DFT-r2SCAN gives BaRhPO6 [P-31c] an energy of formation of -1.92 eV/atom.

DFT-PBEsol gives CsMg2Cd2As3 [Pmmm] a calculated band gap of 0.60 eV.

DFT-HSE06 gives InSn2Sb3 [Cm] a density of states within about 0.4 eV of the Fermi level of 0.274 states/eV per atom.

LAK gives Cu2FeAlO4 [P-3m1] a net moment of 0.62 μB/atom.

BLYP+D3 predicts that CaH2 [Fm-3m] (+0.5% biaxial strain in the (001) plane) has a calculated smallest direct gap of 2.943 eV.

DFT-r2SCAN predicts that CoCuAl2 [P4/mmm] (with the lattice vectors of RuCuAl2) (remark: without LO-TO splitting) has a top optical phonon of 393 cm-1.

HSE06+D3 predicts that C16H11BrO [P21/c] (under 1.5 GPa) has a calculated band gap of 2.59 eV.

DFT-r2SCAN gives ordered In0.4Al0.6P [R3m] a volume of 22.5 Å³/atom.

optPBE-vdW predicts that KAlSe2 [I4/mcm] has a lowest optical phonon at the zone centre (negative if imaginary) of 78.87 cm⁻¹.

HSE06+D3 predicts that C10H15N3O8 [P1] (under 2 GPa) has a longest distance from N to its first shell of neighbours of 1.040 Å and a change in volume of -8.184 %.

DFT-r2SCAN gives Ca2Ni2Cu [Immm] a volume of 18.2 Å³/atom.

rVV10 predicts that NbW2S6 [Cm] has an energy of formation of -0.99 eV/atom.

DFT (LDA) gives Ag2Se [P-3m1] (remark: doubtful) a mean Fermi velocity of 4.328 10⁵ m/s.

DFT-PBEsol gives ordered H3In0.5Ga0.5NF3 [Cm] ((001)-plane biaxial strain: +2%) a mean electron mass of 0.56 m_e.

DFT-r2SCAN gives V2MoAl [P42/mmc] ([110] axis strained uniaxially by -1%) a density of states within about 0.2 eV of the Fermi level of 1.331 states/eV per atom.

DFT-PBEsol gives Li2AgTaSeS3 [P1] a calculated band gap of 0.26 eV.

GLLB-SC predicts that Mg3TeSe2 [Immm] ((010)-plane biaxial strain: +2%) has a mean electron mass of 0.31 m_e.

N12-SX gives LaClAt2 [R3m] (+3% biaxial strain in the (0001) plane) a calculated smallest direct gap of 2.886 eV and a hole mass (harmonic mean over directions) of 0.520 m_e.

WC predicts that SrY2S3 [Immm] has a density of states within about 0.2 eV of the Fermi level of 0.364 states/eV per atom.

DFT-r2SCAN predicts that RuCu3Al3 [R3m] has an energy of formation of -0.15 eV/atom.

DFT-r2SCAN gives ordered Mg0.4Cd0.6Se0.2Te0.8 [Cm] a volume of 33.2 Å³/atom.

HSEsol gives C4H8N10O8 [P-1] (under 4.5 GPa) a calculated band gap of 3.56 eV.

DFT-r2SCAN predicts that MnPd11 [Immm] (remark: not the ground state) has a density of states within about 0.4 eV of the Fermi level of 1.117 states/eV per atom, a spin polarisation near the Fermi level of -20.09 % and a largest spin moment on one atom of 4.218 μB.

PET-MAD-S 1.6 (machine-learned potential) predicts that La6ZnCuAl6Si4 [P-62m] has a shear modulus (Hill average) of 22.73 GPa, a Young's modulus (Hill average) of 61.06 GPa, an elastic constant C11 of 73.43 GPa, an elastic constant C12 of 55.49 GPa, an elastic constant C13 of 55.22 GPa and an elastic constant C33 of 119.0 GPa.